First-principles data

A neutral Pd-on-Ag antisite in Pt5PdAg2 (C2/m) (32-atom cell, from the pure elements) was studied in MACE-MPA-0 (machine-learned potential), where its E_form equals -0.1 eV.

Ga1 S1 Se1 (P1) was studied in DFT-r2SCAN, where its ΔE_f equals -0.6 eV atom⁻¹.

Within DFT-r2SCAN, Co1 Ni1 P1 (P4/nmm) is found to have an electronic density of states near the Fermi level (within about 0.4 eV) of 0.331 states/eV per atom.

the O3 Pb1 Rb2(100) surface (Pnma) (d_slab = 9.1 Å) was studied in DFT-r2SCAN, where its calculated E_g equals 0.5 eV.

the Co1 Ni2 Pd1(112̄0) surface (P6̄m2) (d_slab = 7.7 Å) was studied in DFT-HSE06 (remark: doubtful: the run may have ended in a false, metastable or unconverged electronic or spin state), where its work function Φ equals 4.3 eV.

Ba2 S1 Te1 (Pmmn) was studied in DFT-HSE06 (remark: doubtful: the k-points may have missed a band edge, or a crossing of bands), where its calculated E_g equals 2.2 eV.

Within DFT-HSE06, a slab cut parallel to the (010) plane of gadolinium monosilicide (~8 Å thick, outermost Gd replaced by Ti) is found to have a calculated E_g of 0.0 eV.

Zr substituting for Mo in MoN (P3m1) (1 in 18) was studied in DFT-PBEsol, where its ΔE_sub equals -2.6 eV.

the Mn1 Mo1 Sc2(110) surface (P4mm) (d_slab = 4.3 Å) was studied in DFT-r2SCAN, where its E_surf equals 1.6 J/m^2.

Antimony at the tellurium position (Sb_Te) in Cu2 K1 Na1 Te2 (P3̄m1) (substituted fraction x = 1/8) was studied in DFT-r2SCAN, where its ΔE_sub equals 1.2 eV.

the Cl5 Cs2 Mo1 O1(100) surface (I4mm) (d_slab = 3.6 Å) was studied in DFT-r2SCAN, where its net magnetization equals 0.1 μB/atom.

Within DFT-r2SCAN, nitrogen at the carbon position (N_C) (6-fold site) in chrome carbide (Cmcm) (substituted fraction x = 1/12) is found to have a ΔE_sub of -0.9 eV.